Calculated properties

r²SCAN run on wurtzite GaN (P63mc), B on Ga's site next to Mn on Ga's site, charge 0, C1 symmetry, local vibrational mode: the 7th highest of 9, in a phonon gap (remark: its lab check passed, but had no case like this) finished: isotopic shift Δν in the harmonic approximation (¹⁰B relative to ¹¹B at the B atom of the defect) = 2.7 cm⁻¹
r²SCAN run on θ-Al2O3, Si(Al)–Ga(Al) center, charge -1, C1 symmetry, local vibrational mode: the only one, mainly a stretch of O-Si (remark: its lab check passed, but had no case like this) finished: change in harmonic wavenumber when the defect's silicon-28 atom is replaced by silicon-30 = -3.8 cm⁻¹, ¹⁶O → ¹⁸O isotope shift of the harmonic frequency for an O atom 1.65 Å from the defect Si atom = -42.6 cm⁻¹
r²SCAN run on zinc-blende InP, H(i)–Si(In) center, charge 0, C3v symmetry, local vibrational mode: the 7th highest of 7, 2-fold degenerate, in a phonon gap (remark: its lab check passed, but had no case like this) finished: change in harmonic wavenumber when the defect's silicon-28 atom is replaced by silicon-30 = -1.7 cm⁻¹
r²SCAN run on hexagonal La2O3, Si(La)–Hf(La) center, charge +2, at a 4-fold site of O, C1 but nearly Cs symmetry, local vibrational mode: the highest of 4 found about its light atoms, mainly a stretch of O-Si (remark: its lab check passed, but had no case like this) finished: change in harmonic wavenumber when the defect's silicon-28 atom is replaced by silicon-30 = -13.8 cm⁻¹, ¹⁶O → ¹⁸O isotope shift of the harmonic frequency for an O atom 1.64 Å from the defect Si atom = -20.2 cm⁻¹
r²SCAN run on wurtzite AlN (P63mc), N(i)–Zr(Al) center, charge -2, Cs symmetry, local vibrational mode: the highest of 3 finished: isotopic shift in harmonic frequency on replacing the defect's ¹⁴N with ¹⁵N = -3.5 cm⁻¹, ¹⁴N → ¹⁵N isotope shift of the harmonic frequency for an N atom 2.28 Å from the defect N atom = -27.1 cm⁻¹
r²SCAN run on zincite (ZnO), V(Zn)–N(O) center, charge +1, C1 symmetry, local vibrational mode: the 3rd highest of 3, in a phonon gap (remark: its lab check passed, but had no case like this; the defect's name may not fit its relaxed structure) finished: isotopic shift in harmonic frequency on replacing the defect's ¹⁴N with ¹⁵N = -7.7 cm⁻¹, change in harmonic vibrational frequency on ¹⁸O labelling of a neighbouring ¹⁶O atom = -1.9 cm⁻¹
r²SCAN run on h-BN (P63/mmc), N on B's site next to a vacancy of B, at the measured lattice, charge 0, Cs symmetry, local vibrational mode: the only one, mainly a stretch of N-N (remark: may lie within the host's longitudinal optical band) finished: isotopic shift in harmonic frequency on replacing the defect's ¹⁴N with ¹⁵N = -20.2 cm⁻¹, ¹⁴N → ¹⁵N isotope shift of the harmonic frequency for an N atom 1.24 Å from the defect N atom = -14.5 cm⁻¹
r²SCAN run on β-Ga2O3 (C2/m), N on O's site next to N on O's site, charge +2, at a 3-fold site of O, Ci symmetry, local vibrational mode: the only one, mainly a stretch of N-N (remark: its lab check passed, but had no case like this) finished: harmonic wavenumber shift Δν for double ¹⁵N-for-¹⁴N substitution of the defect's two nitrogen atoms = -52.5 cm⁻¹
r²SCAN run on bixbyite Sc2O3, H(i)–V(O) center, charge +1, C1 symmetry, local vibrational mode: the highest of 3 (remark: the H fills the vacancy) finished: harmonic frequency shift on replacing the defect's hydrogen with deuterium = -322.8 cm⁻¹, harmonic isotopic frequency ratio ω_H/ω_D (D substituted for the H atom of the defect) = 1.390
r²SCAN run on bixbyite In2O3 (Ia-3), N on O's site next to Ti on In's site, charge +2, C1 symmetry, local vibrational mode: the 2nd highest of 2 (remark: its lab check passed, but had no case like this; may lie within the host's longitudinal optical band) finished: isotopic shift in harmonic frequency on replacing the defect's ¹⁴N with ¹⁵N = -9.7 cm⁻¹
r²SCAN run on rutile SnO2, N(O)–Ga(Sn) center, charge +4, C1 symmetry, local vibrational mode: the 2nd highest of 4 found about its light atoms, an asymmetric O-N-O stretch (remark: its lab check passed, but had no case like this) finished: isotopic shift in harmonic frequency on replacing the defect's ¹⁴N with ¹⁵N = -25.6 cm⁻¹, ¹⁶O → ¹⁸O isotope shift of the harmonic frequency for an O atom 1.27 Å from the defect N atom = -15.9 cm⁻¹
r²SCAN run on ordered Hf0.5Zr0.5O2 (Pc), La(Hf)–C(O) center, polar orthorhombic phase, Hf and Zr in alternate (001) planes, charge -1, at a 4-fold site of O, C1 symmetry, local vibrational mode: the only one, an asymmetric Zr-C-Hf stretch (remark: its lab check passed, but had no case like this) finished: ¹²C→¹³C isotope shift of the harmonic frequency for the defect's C atom = -28.2 cm⁻¹